Calculated properties

formula & case & functional & remark & internuclear distance r between the attacked hafnium and the leaving oxygen [Å] & distance of the molecule's sulfur atom from the attacked hafnium atom [Å] & distance d(S–H) between the molecule's S and the H being transferred [Å] & distance d(O–H) between the leaving and transferred atoms [Å] \\
\hline
amorphous-phase HfSiO4 & reaction Hf-O + H2S → Hf-SH + H-O of one molecule with one Hf-O bond, at one 1.97 Å bond picked for a low product, with the attacked Hf bonded to 6 O, and the leaving O to 2 Hf at an angle of 107° to the bond, in the product & r2SCAN+rVV10 & a learned potential made the glass; other bonds change too; the attacked bond doesn't fully break & 2.12 & 2.95 & 4.07 & 0.97 \\